Calculated properties

Calculations on RbScS2 (R-3m) with DFT (r2SCAN) yield a density of 3.32 g/cm³, an energy above competing phases of -44 meV/atom and a cohesive energy of 4.67 eV/atom.

Calculations on CsScO2 (R3m) with DFT (r2SCAN) yield an electronic permittivity of 4.22, a lowest optical vibration at Γ of 64 cm⁻¹, a highest vibration at Γ, with the longitudinal shift of 571 cm⁻¹, a mean frequency of the polar vibrations of 198 cm⁻¹ and an ions' part of the static permittivity of 19.6.

With hybrid DFT (HSE06), we obtain for Ba2B3S6Br (P-6) a static dielectric constant of 6.6.

Calculations on ThBeSn (P63/mmc) (element: Sn) with PBEsol, harmonic yield a lowest optical phonon at Γ (negative if imaginary) by PBEsol of 98 cm⁻¹, a highest phonon at Γ without the LO shift by PBEsol of 510 cm⁻¹, a lowest phonon among the waves that double the cell (negative if imaginary) by PBEsol of 52 cm⁻¹, a most imaginary phonon (negative, or 0 if there is none) by PBEsol of 0 cm⁻¹, a top of the phonon spectrum by PBEsol of 521 cm⁻¹ and a mean phonon frequency by PBEsol of 213 cm⁻¹.

With r2SCAN+rVV10, we obtain for CsHBrCl (Ima2) a net magnetic moment of 0.00 μB per atom.

With r2SCAN+rVV10, we obtain for LiBCl4 (P-42c) a volume of 22.4 Å³ per atom.

With a calculation of effective masses (r2SCAN on HSE06's structure, without spin-orbit coupling), we obtain for NaCuZrSe3 (Pnma) (remark: or more) a hole mass in the heaviest direction of 50 mₑ.

With DFT (PBEsol), we obtain for BaIn6 (Cmmm) a volume of 28.9 Å³ per atom.

Calculations on Zr2CBi (P63/mmc) with DFT (r2SCAN) yield a density of 8.90 g/cm³, an energy above competing phases of 1 meV/atom, a cohesive energy of 6.08 eV/atom and a states at Fermi level of 0.45 per eV per atom.

With DFT (r2SCAN), we obtain for Li5H4F (R3m) a net magnetic moment of 0.00 μB per atom.

Calculations on lithium trifluoroberyllate (R-3) with r2SCAN+rVV10 yield a formation energy of -3.35 eV per atom. Experimentally, LiBeF3 (phase not stated) has a formation enthalpy of -394.8 kcal/mol (298 K).

With DFT (r2SCAN), we obtain for gold monofluoride (Cmcm) a formation energy of -0.68 eV per atom.

With DFT (r2SCAN), we obtain for CsCl-type ZrOs a resistivity at 300 K of a square wire 8 nm wide in r2SCAN of 24.8 μΩ cm.

Calculations on NaNbTe2 (P-6m2) with r2SCAN+rVV10 with independent particles and G0W0's gap yield an electronic permittivity by independent particles of 13.52 and a spread of the onset of absorption between polarisations of 0.16 eV.

With phonons alone in r2SCAN, at 300 K, we obtain for Mg2CdIn (P4/mmm) a mean free path of electrons at 300 K in r2SCAN of 16.4 nm.

With DFT (r2SCAN), we obtain for CZGeSe (I-4) a hole mass in the heaviest direction of 0.66 mₑ, a holes' distance to the next band at their edge of 0.08 eV, an electrons' least distance to the next band, among the states near their edge of 1.53 eV, a holes' least distance to the next band, among the states near their edge of 0.00 eV and a mean mass of the heavier carrier of 0.61 mₑ.

With DFT (r2SCAN), we obtain for NaLiNiH5 (Pmmm) a formation energy of -0.26 eV per atom.

With DFT (r2SCAN), we obtain for Sr4Re7O28Cl (P1) a volume of 19.6 Å³ per atom.

With DFT (r2SCAN), we obtain for Ca3Pb (Pm-3m) a formation energy of -0.48 eV per atom.

With DFT (r2SCAN), we obtain for Li2SrSb2 (I4/mmm) a net magnetic moment of 0.00 μB per atom.

With DFT (PBEsol), we obtain for ScRhH (P4/mmm) a formation energy of -0.77 eV per atom.

With an optimally tuned hybrid (PBE-based), we obtain for KIF6 (R-3) a tuned share of exact exchange at short range of 46.0 % and a spread of the Wannier function that it's tuned on of 4.37 Å².

Calculations on WRu2B5 (P-3m1) with DFT (r2SCAN) yield a density of 9.70 g/cm³, an energy above competing phases of 24 meV/atom, a cohesive energy of 6.78 eV/atom and a states at Fermi level of 0.30 per eV per atom.

Calculations on LaOs (P63/mmc) with anisotropic Eliashberg theory in PBEsol yield a superconducting temperature by anisotropic Eliashberg theory of 0.5 K.